{"compound": "Li2GeS3", "space_group": "Cmc21", "method": "HSE06 hybrid DFT", "calculated minimum direct band gap [eV]": 3.77}
{"compound": "+1.5% strained Ir(111) at 400 °C", "method": "RPBE energies in a Boltzmann average over cells with 0 to 3 CO", "fractional coverage of CO [ML]": 0.23}
{"compound": "rhombohedral Ca6WH12", "space_group": "R-3", "method": "r²SCAN+rVV10", "E_f [eV per atom]": -0.5}
{"compound": "tetragonal Tl2AgTaTe4", "space_group": "I-42m", "method": "r²SCAN+rVV10", "volumetric mass density [g/cc]": 7.93, "energy above the convex hull of competing phases [meV per atom]": 27, "energy of cohesion [eV per atom]": 3.58}
{"compound": "monoclinic BiCuW2O8", "space_group": "C2/c", "system": "niobium dopant on a tungsten site (Nb_W)", "method": "r2SCAN meta-GGA", "room-temperature linewidth of the acceptor emission band [eV]": 0.51, "Huang–Rhys parameter S of the defect center": 13.0}
{"compound": "orthorhombic Lu3Zr7Pt6", "space_group": "Amm2", "method": "r2SCAN meta-GGA", "net magnetization [Bohr magnetons per atom]": 0.0}
{"compound": "cubic Pt7Si3", "space_group": "Im-3m", "system": "(110)-oriented surface, another cut", "method": "r2SCAN meta-GGA", "remark": "perhaps lowered by a distortion", "surface formation energy [J/m2]": 1.1}
{"compound": "tetragonal Ruddlesden-Popper Sr3Hf2O7", "space_group": "I4/mmm", "system": "(001) surface", "method": "r2SCAN meta-GGA", "surface formation energy [J/m2]": 0.9}
{"compound": "rhombohedral ZnGa2ZrN4", "space_group": "R3m", "method": "HSE06 hybrid DFT", "calculated minimum direct band gap [eV]": 3.16, "volumetric mass density [g/cc]": 6.18, "energy above the convex hull of competing phases [meV per atom]": 21}
{"compound": "CuInSe2 containing 10^18 Cd atoms/cm³, grown at 450 °C, anion richness 0.8 (0 = anion-poor, 1 = anion-rich) and copper share 1", "method": "Our DFT code (r²SCAN)", "log10 of the hole concentration in cm⁻³": 20.69, "log10(compensating charge concentration [cm^-3])": 15.29, "supersaturation expressed as a chemical potential difference [eV]": -0.461}
{"compound": "hexagonal MoFeP2", "space_group": "P63/mmc", "method": "r2SCAN meta-GGA", "E_f [eV per atom]": -0.5}
{"compound": "hexagonal ScCuSn", "space_group": "P63mc", "method": "r2SCAN meta-GGA", "volumetric mass density [g/cc]": 6.59, "energy above the convex hull of competing phases [meV per atom]": 18, "energy of cohesion [eV per atom]": 4.30, "electronic density of states at the Fermi level N(E_F) [per eV per atom]": 0.15}
{"compound": "rhombohedral TbNi12B6", "space_group": "R-3m", "method": "r2SCAN meta-GGA", "remark": "4f moments left out", "net magnetization [Bohr magnetons per atom]": 0.0}
{"compound": "beryllium-doped GaAs with a dopant concentration of 10^19.5 cm⁻³, annealed at 575 °C after growth at 900 °C, an anion share of 0.65 and a hydrogen partial pressure of 10^−0.5 bar", "method": "VASP (PBEsol)", "log10 of the hole concentration in cm⁻³": 19.50, "acceptor transition level relative to the VBM [eV]": 0.0202, "log10(compensating charge concentration [cm^-3])": 15.35, "log10 of the solid solubility limit in atoms/cm³": 20.90, "supersaturation expressed as a chemical potential difference [eV]": -0.806}
{"compound": "orthorhombic Ba3Al2Ge2", "space_group": "Immm", "method": "r²SCAN+rVV10", "net magnetization [Bohr magnetons per atom]": 0.0}
{"compound": "Nb5Ge3", "space_group": "I4/mcm", "method": "r2SCAN meta-GGA", "calculated energy gap [eV]": 0.0, "observed": "band gap = 0 eV (a metal, no gap)"}
{"compound": "orthorhombic Ca3ScGe4", "space_group": "Pmm2", "method": "r2SCAN meta-GGA", "largest local moment [Bohr magnetons]": 0.21, "saturation magnetisation μ_0M_s [T]": 0.00, "magnitude of the spin polarisation of the Fermi-level density of states [%]": 0.0, "min(E_non-FM) − E_FM [meV per magnetic atom]": -4.6}
{"compound": "Pr6Pd13Zn4", "space_group": "Im-3m", "method": "r2SCAN meta-GGA", "cell volume per atom [Å^3/atom]": 20}
{"compound": "trigonal BiMnSbO6", "space_group": "P312", "method": "r²SCAN+U", "net magnetization [Bohr magnetons per atom]": 0.0}
{"compound": "aluminum-doped GeO2 with a dopant concentration of 10^15.1 cm⁻³, annealed at 1000 °C after growth at 1000 °C, an anion share of 1 and a hydrogen partial pressure of 10^0 bar", "method": "VASP (PBEsol with hybrid band edges)", "remark": "hydrogen from H2 or its compound with the anion, whichever gives it the lower chemical potential", "electron chemical potential at 300 K [eV]": 0.485, "acceptor transition level relative to the VBM [eV]": 0.313, "log10(compensating charge concentration [cm^-3])": 14.8, "supersaturation expressed as a chemical potential difference [eV]": -1.80}
{"compound": "tetragonal SmOs2Si2", "space_group": "I4/mmm", "method": "r2SCAN meta-GGA", "remark": "4f moments left out", "net magnetization [Bohr magnetons per atom]": 0.0}
{"compound": "CsAcOs4P4", "space_group": "P4/mmm", "method": "DFT (PBE)", "calculated energy gap [eV]": 0.0}
{"compound": "monoclinic YIrI", "space_group": "C2/m", "method": "r²SCAN+rVV10", "net magnetization [Bohr magnetons per atom]": 0.0}
{"compound": "hexagonal Eu2Ir2Br", "space_group": "P-6m2", "method": "r2SCAN meta-GGA", "volumetric mass density [g/cc]": 9.56, "energy above the convex hull of competing phases [meV per atom]": -36, "energy of cohesion [eV per atom]": 5.10, "electronic density of states at the Fermi level N(E_F) [per eV per atom]": 0.66}